Calculations on the point defect Ti_{Hf} in VHf₂TaC₄ (space group R-3m) (1 out of 8) with optB88-vdW yield a mean density of states in a window of roughly ±0.4 eV centred on E_F of 0.342 states/eV per atom.
With r2SCAN+D3(BJ)-ATM, we obtain for HfTi4Te10 (space group P-3m1) a mean density of states in a window of roughly ±0.4 eV centred on E_F of 0.445 states/eV per atom.
Calculations on Cr3Si-type Mo₃Si with r2SCAN-L yield a mean density of states in a window of roughly ±0.4 eV centred on E_F of 0.495 states/eV per atom.
Calculations on φ-AgIn₂ with LDA yield a mean density of states in a window of roughly ±0.4 eV centred on E_F of 0.397 states/eV per atom.
With BEEF-vdW, we obtain for RhNi₃Pd₂ (space group P4/mmm) a mean density of states in a window of roughly ±0.4 eV centred on E_F of 1.439 states/eV per atom, a spin polarisation of the electronic states near the Fermi level of -40.93 % and a largest on-site spin moment of 0.810 μ_B.
With MS0, we obtain for the point defect v_{Ge}⁰ (site 1 of 4) in Sn₅Ge₇ (space group P2) (24-atom host supercell) a mean density of states in a window of roughly ±0.4 eV centred on E_F of 0.262 states/eV per atom.
With HSE06, we obtain for the point defect Cl_{O} in Cu₃BiO₄ (space group Pm-3n) (1 out of 16) a mean density of states in a window of roughly ±0.4 eV centred on E_F of 0.281 states/eV per atom.
Calculations on the point defect W_{Nb} in VTa₂NbC₄ (space group R-3m) (1 out of 4) with r2SCAN+rVV10 yield a mean density of states in a window of roughly ±0.4 eV centred on E_F of 0.367 states/eV per atom.
Calculations on the point defect Sr_{La} (3-fold site) in La₅Pt₂Sn (space group Fmmm) (1 out of 20) with PBEsol yield a mean density of states in a window of roughly ±0.4 eV centred on E_F of 1.052 states/eV per atom.
Calculations on La₂Ir₂Pt₂P₃ (space group I-4m2) with BEEF-vdW yield a mean density of states in a window of roughly ±0.4 eV centred on E_F of 0.392 states/eV per atom.
With r²SCAN, we obtain for Mn substituting for Ir in IrCo6 (space group P-6m2) (16.7% Mn) a mean density of states in a window of roughly ±0.4 eV centred on E_F of 0.867 states/eV per atom, a spin polarisation of the electronic states near the Fermi level of -54.94 %, a total spin moment per cell of 68.71 μ_B and a largest on-site spin moment of 3.081 μ_B.
Calculations on the point defect v_{Ag}⁰ (site 1 of 3) in Ag₅F₆ (space group C2/m) (33-atom host supercell) with LDA yield a mean density of states in a window of roughly ±0.4 eV centred on E_F of 0.545 states/eV per atom.
Calculations on the point defect Ca_{Mg} in SrMg₂AuGa (space group I4mm) (1 out of 10) with vdW-DF-C09 yield a mean density of states in a window of roughly ±0.4 eV centred on E_F of 0.588 states/eV per atom.
With r2SCAN+D3(BJ), we obtain for Nb substituting for Ti in ZrTiSe3Te (space group P3m1) (1 in 4) a mean density of states in a window of roughly ±0.4 eV centred on E_F of 0.353 states/eV per atom.
Calculations on RuRh2Pt (space group I4/mmm) with PBEsol yield a mean density of states in a window of roughly ±0.4 eV centred on E_F of 1.162 states/eV per atom.
Calculations on a neutral Al vacancy (2-fold site) in CoAl5 (space group I4/mcm) (24-atom cell) with HSE06 yield a mean density of states in a window of roughly ±0.4 eV centred on E_F of 0.314 states/eV per atom.
With r2SCAN+rVV10, we obtain for the point defect Zr_{Hf} in 1T-HfTe₂ (1 out of 9) a mean density of states in a window of roughly ±0.4 eV centred on E_F of 0.206 states/eV per atom.
With r²SCAN, we obtain for Ca substituting for In (site 2 of 2) in InSb-IV (space group Cmcm) (8.33% Ca) (remark: doubtful: it relaxed to a cell whose proportions differ from the given one's by over 8%) a mean density of states in a window of roughly ±0.4 eV centred on E_F of 0.371 states/eV per atom.
With r2SCAN+D3(BJ), we obtain for TaW₃S₅Se₃ (space group P1) a mean density of states in a window of roughly ±0.4 eV centred on E_F of 0.243 states/eV per atom.
With r²SCAN, we obtain for the point defect Br_{Te} (site 2 of 2) in PdTe₂ (space group Pnma) (1 out of 16) a mean density of states in a window of roughly ±0.4 eV centred on E_F of 0.464 states/eV per atom.
Calculations on the point defect Co_{Mn} in CsCl-type NiMn (1 out of 16) with r2SCAN+rVV10 yield a mean density of states in a window of roughly ±0.4 eV centred on E_F of 0.533 states/eV per atom, a spin polarisation of the electronic states near the Fermi level of -41.47 %, a total spin moment per cell of 73.66 μ_B and a largest on-site spin moment of 3.819 μ_B.
With BEEF-vdW, we obtain for Ba2GaAl (space group R3m) a mean density of states in a window of roughly ±0.4 eV centred on E_F of 0.902 states/eV per atom.
Calculations on the point defect v_{Y}⁰ in Y₃PtPd₂In₃ (space group P31m) (27-atom host supercell) with r²SCAN yield a mean density of states in a window of roughly ±0.4 eV centred on E_F of 0.608 states/eV per atom.
Calculations on the point defect F_{O} (site 2 of 4) in WTi₂IrO₈ (space group Cmm2) (12.5% F substitution) with PBEsol yield a mean density of states in a window of roughly ±0.4 eV centred on E_F of 0.378 states/eV per atom.